Computed values

DFT (PBEsol) predicts that Zr6CoAl2 (P-62m) (+3% uniaxial strain along [11-20]) has an energy relative to the unstrained cell of 8.003 meV/atom and a uniaxial stress, positive in tension of 4.352 GPa.
SevenNet-0 (machine-learned potential) gives monoclinic Co₁₀NiPd₅ (Pm, monoclinic) a volume of 12.5 Å³/atom.
r2SCAN+D3(BJ) gives hexagonal BiC₂V (P6₃mc, hexagonal) (remark: doubtful: the gap is so narrow that the bands may be inverted) a hole mass (harmonic mean over directions) of 0.441 m_e.
DFT (PBE) gives Al3Pt2 (P-3m1) a volume of 16.3 Å³/atom.
DFT (PBE) predicts that Zr4Ti2NbMoSi8 (Cm) has a volume of 16.3 Å³/atom.
DFT (PBEsol) gives orthorhombic ordered ZnS₀.₂Se₀.₄Te₀.₄ (Imm2, orthorhombic) an energy of formation of -0.55 eV/atom.
DFT (PBEsol) gives orthorhombic CNNbW (Pmma, orthorhombic) (-4.5% biaxial strain in the (001) plane, other dimensions held) a density of states within about 0.2 eV of the Fermi level of 0.211 states/eV per atom, an energy relative to the unstrained cell of 127.2 meV/atom and a mean in-plane stress, positive in tension of -48.33 GPa.
DFT (PBE) predicts that trigonal C₆Hf₃Nb₂Ta (P3̄m1, trigonal) (-1.2% biaxial strain in the (11-20) plane) has a strain normal to the (11-20) plane of 0.642 %.
DFT (LDA) predicts that defect chalcopyrite cadmium gallium selenide has a hole mass (harmonic mean over directions) of 0.290 m_e.
DFT (PBEsol) predicts that TiW (Cmmm) (+3% uniaxial strain along [010]) has a lattice constant a of 3.114 Å, a lattice constant b of 4.639 Å, a lattice constant c of 4.362 Å, a density of 12.21 g/cm³, a mean distance to the nearest neighbour of 2.680 Å and a shortest distance from Ti to its first shell of neighbours of 2.680 Å.
r2SCANh gives hexagonal cesium nickel chloride (P6₃/mmc, hexagonal) (+2.4% uniaxial strain along [0001]) a net moment of 0.40 μB/atom.
DFT (PBE) predicts that trigonal BeSe₂Zn (P3m1, trigonal) (+4.5% shear strain between [0001] and [11-20]) (remark: without LO-TO splitting) has a top optical phonon of 492 cm-1.